We ran rVV10 on ordered W0.5Mo0.5Te2 [P-6m2] and found that its minimum optical phonon frequency ω_min at the Γ point (imaginary modes negative) is 21.94 1/cm.
We ran LDA on Al1 Co2 W1 [P4/mmm] and found that its minimum optical phonon frequency ω_min at the Γ point (imaginary modes negative) is 158.7 1/cm.
We ran PBEsol on Co3 Ru1 Si8 [Cmmm] and found that its minimum optical phonon frequency ω_min at the Γ point (imaginary modes negative) is -74.07 1/cm.
When Si2 Zr1 [Fddd] is calculated with PBE, the minimum optical phonon frequency ω_min at the Γ point (imaginary modes negative) is 160.5 1/cm.
We ran PBE on layered hexagonal AlN (remark: doubtful) and found that its minimum optical phonon frequency ω_min at the Γ point (imaginary modes negative) is 229.9 1/cm.
When Ni5 Si3 [Cmmm] is calculated with PBEsol, the minimum optical phonon frequency ω_min at the Γ point (imaginary modes negative) is -47.11 1/cm.
We ran r²SCAN on α-GeTe (under biaxial strain of -2.4% in the (10-10) plane) and found that its minimum optical phonon frequency ω_min at the Γ point (imaginary modes negative) is 79.05 1/cm.
We ran GFN1-xTB (tight binding) on ordered Si0.125Ge0.875 [P-43m] and found that its minimum optical phonon frequency ω_min at the Γ point (imaginary modes negative) is 59.30 1/cm.
We ran PBEsol+D3 on O6 Si2 Sn1 [C2] and found that its minimum optical phonon frequency ω_min at the Γ point (imaginary modes negative) is 129.4 1/cm.
We ran MACE-MPA-0 (machine-learned potential) on Al1 B1 Ga1 N3 [C2221] and found that its minimum optical phonon frequency ω_min at the Γ point (imaginary modes negative) is 189.3 1/cm.
When N5 Nb4 V1 [I4/m] is calculated with SevenNet-l3i5 (machine-learned potential), the minimum optical phonon frequency ω_min at the Γ point (imaginary modes negative) is -68.04 1/cm.
We ran PBEsol on double perovskite Ba2MgWO6 (under biaxial strain of +1.6% in the (001) plane) and found that its minimum optical phonon frequency ω_min at the Γ point (imaginary modes negative) is 103.8 1/cm, its mean electronic dielectric constant ε∞ is 4.585, its polarization-averaged long-wavelength refractive index is 2.141 and its signed birefringence (nε − nω) is -0.006.
When Ag1 Al2 Cu1 [Pmm2] is calculated with EAM (force field) (remark: doubtful: it relaxed to a cell whose proportions differ from the given one's by over 8%), the minimum optical phonon frequency ω_min at the Γ point (imaginary modes negative) is 101.7 1/cm.
We ran PET-OMAD-S (machine-learned potential) on a sheet of BiSbTe3 (+6% biaxial strain in its plane) and found that its minimum optical phonon frequency ω_min at the Γ point (imaginary modes negative) is 40.53 1/cm.
When β-InSe (at p = 2 GPa) is calculated with PBE+D3(BJ), the minimum optical phonon frequency ω_min at the Γ point (imaginary modes negative) is 23.75 1/cm.
We ran GFN1-xTB (tight binding) on InGaAs2 [P3m1] and found that its minimum optical phonon frequency ω_min at the Γ point (imaginary modes negative) is 12.58 1/cm.
When Ca2 In1 O6 Ta1 [P4/mmm] is calculated with r2SCAN+rVV10, the minimum optical phonon frequency ω_min at the Γ point (imaginary modes negative) is -155.8 1/cm.
When ordered Hf0.5Ti0.5O2 [I-4m2] (ε_[001] = +2%, uniaxial) is calculated with PBEsol (remark: doubtful), the minimum optical phonon frequency ω_min at the Γ point (imaginary modes negative) is -76.70 1/cm.
We ran PBEsol on PbSb2O6-type CaSb2O6 [P-31m] and found that its minimum optical phonon frequency ω_min at the Γ point (imaginary modes negative) is 136.6 1/cm, its mean electronic dielectric constant ε∞ is 3.609, its polarization-averaged long-wavelength refractive index is 1.900 and its signed birefringence (nε − nω) is -0.189.
We ran MACE-MPA-0 (machine-learned potential) on zinc-blende GaP [F-43m] (under biaxial strain of +0.8% in the (001) plane) and found that its minimum optical phonon frequency ω_min at the Γ point (imaginary modes negative) is 325.7 1/cm.
When Ca1 Cu1 Ge1 Se3 [P-6] is calculated with PET-OMat-S (machine-learned potential), the minimum optical phonon frequency ω_min at the Γ point (imaginary modes negative) is -99.85 1/cm.
When tetragonal WO3 [P4/ncc] (at 8 GPa) is calculated with vdW-DF-C09, the minimum optical phonon frequency ω_min at the Γ point (imaginary modes negative) is -110.9 1/cm.
We ran MACE-MPA-0 (machine-learned potential) on Cd1 Mn2 O6 Si1 [P-3m1] (remark: not the ground state) and found that its minimum optical phonon frequency ω_min at the Γ point (imaginary modes negative) is -114.9 1/cm.
We ran MACE-MPA-0 (machine-learned potential) on Bi1 Cs2 Cu1 F6 [Fm-3m] and found that its minimum optical phonon frequency ω_min at the Γ point (imaginary modes negative) is 51.98 1/cm.
When O6 Pb1 Sr1 Zr2 [Pmm2] is calculated with PBE, the minimum optical phonon frequency ω_min at the Γ point (imaginary modes negative) is 48.83 1/cm.
We ran r²SCAN on xenotime YPO4 (strained +2.25% in shear between [100] and [001]) and found that its minimum optical phonon frequency ω_min at the Γ point (imaginary modes negative) is 115.7 1/cm.
When B4 In3 La1 O12 [R32] is calculated with SevenNet-l3i5 (machine-learned potential), the minimum optical phonon frequency ω_min at the Γ point (imaginary modes negative) is -32.24 1/cm.
When B2 Ru1 [Pmmn] ([001] axis strained by +2%, remaining dimensions unchanged) is calculated with r²SCAN, the minimum optical phonon frequency ω_min at the Γ point (imaginary modes negative) is 138.1 1/cm.
We ran PBEsol on ordered ZnSn0.5Ge0.5O3 [R3] and found that its minimum optical phonon frequency ω_min at the Γ point (imaginary modes negative) is 118.8 1/cm.
When ordered Ba0.5Sr0.5RuO3 [Imm2] is calculated with SevenNet-0 (machine-learned potential), the minimum optical phonon frequency ω_min at the Γ point (imaginary modes negative) is 47.53 1/cm.
We ran MACE-MPA-0 (machine-learned potential) on Ni4 Sb4 Sc1 Y3 [P-43m] and found that its minimum optical phonon frequency ω_min at the Γ point (imaginary modes negative) is 88.62 1/cm.
We ran MACE-MPA-0 (machine-learned potential) on ordered YIn0.5Ga2.5 [I4/mmm] and found that its minimum optical phonon frequency ω_min at the Γ point (imaginary modes negative) is -40.49 1/cm.